DFT results

Formula; Theory; Remark; k_hop,down per path (T = 25 °C) [s⁻¹]; k_hop,down per path (T = 100 °C) [s⁻¹]; k_hop,down per path (T = 250 °C) [s⁻¹]; k_hop,down per path (T = 400 °C) [s⁻¹]
single Mn adatom at a densely packed step edge of Rh(100); transition-state theory on PBEsol; the same calculation in r2SCAN+rVV10 missed its lab check on barriers; 5.5e-07; 0.0034; 71; 18000
single Sb adatom at a densely packed step edge of Ir(100); transition-state theory on RPBE with r²SCAN+rVV10's prefactor; the same calculation in r2SCAN+rVV10 missed its lab check on barriers; 5.1e-08; 0.00046; 15; 4700